compound & space group & method & result \\
\hline
K$_2$PaU$_2$Se$_6$ & C2/m & r2SCAN+rVV10 & number of electrons in occupied 5f states per U atom 3.1; barycentre of the filled part of the U 5f band referenced to the valence band edge E$_v$ -0.45 eV; number of electrons in occupied 4p states per Se atom 4.6; barycentre of the filled part of the Se 4p band referenced to the valence band edge E$_v$ -3.23 eV \\
Y6TaO12 & R-3 & r2SCAN meta-GGA & number of electrons in occupied 4d states per Y atom 1.2; barycentre of the filled part of the Y 4d band referenced to the valence band edge E$_v$ -2.24 eV; number of electrons in occupied 5d states per Ta atom 2.3; barycentre of the filled part of the Ta 5d band referenced to the valence band edge E$_v$ -3.45 eV; number of electrons in occupied 2p states per O atom 4.9; barycentre of the filled part of the O 2p band referenced to the valence band edge E$_v$ -1.71 eV \\
BaAg$_2$SnSe$_4$ & I222 & r2SCAN+rVV10 & number of electrons in occupied 4d states per Ag atom 9.8; barycentre of the filled part of the Ag 4d band referenced to the valence band edge E$_v$ -4.37 eV; number of electrons in occupied 5p states per Ba atom 6.0; barycentre of the filled part of the Ba 5p band referenced to the valence band edge E$_v$ -13.82 eV; number of electrons in occupied 5s states per Sn atom 1.3; barycentre of the filled part of the Sn 5s band referenced to the valence band edge E$_v$ -9.23 eV \\
Ag$_5$Ga$_3$ & Immm & r2SCAN meta-GGA & number of electrons in occupied 4d states per Ag atom 9.8; occupied Ag 4d band center relative to the Fermi level -5.27 eV; number of electrons in occupied 4s states per Ga atom 1.4; occupied Ga 4s band center relative to the Fermi level -6.18 eV; number of electrons in occupied 4p states per Ga atom 2.4; occupied Ga 4p band center relative to the Fermi level -3.71 eV \\